Computed values

Within r2SCAN-D4/SMD//B3LYP-D4, the reaction of H2SO4 with Ti(OH)3–OTi(OH)3 (model compound for TiO2) that cleaves the Ti–O linkage in aqueous solution (3 extra explicit H2O, [preassociated etchant] = 1 M, via initial coordination of the entering group to the metal) (remark: this method missed its lab check; the change with temperature is unreliable; a lower path may exist; the metal has fewer neighbors than in many solids, so may react far more easily than its film; the metal may hold too few waters; ωB97M-V's barriers on metals are below measured ones; forms with a further bridge, which can be much lower, were left out) is found to have a log10 of the Eyring rate constant per bond (s⁻¹) at 80 °C and 1 M preassociated etchant of 6.8 and a log10 of the Eyring rate constant per bond (s⁻¹) at 160 °C and 1 M preassociated etchant of 6.8.

Within HSE06 on r2SCAN+rVV10 geometries, wurtzite GaN with Sc on 33.3% of the cation sites, with the dopants filling adjacent basal planes in turn (stress-free, Ga32Sc16N48 cell, lowest unconstrained path found for polarization reversal in 48 formula units) (remark: not checked against measurements) is found to have an energy barrier to polarisation reversal, ΔE_b of 70.5 meV per formula unit.

Within scalar-relativistic r2SCAN, an isolated pair of neutral Ca and Mn atoms (lowest electronic state found, relative to the separate atoms) (remark: not checked against measurements) is found to have an interaction energy ΔE_int at 0.5 Å of 962.5 eV, an interaction energy ΔE_int at 0.6 Å of 532.8 eV, an interaction energy ΔE_int at 0.7 Å of 289.0 eV, an interaction energy ΔE_int at 0.8 Å of 166.9 eV, an interaction energy ΔE_int at 0.9 Å of 103.2 eV and an interaction energy ΔE_int at 1 Å of 64.87 eV.

Within r2SCAN+rVV10, initially bare Rh(100), after adsorbing 0.9 O per nm² (1.15 nm² cell) (remark: from a provisional projection; its electronic state is in doubt) is found to have an ICOHP(O-Rh), mean for added O bonded to 4 Rh of -2.26 eV and a mean O-Rh bond order (ICOBI) for added O bonded to 4 Rh of 0.33.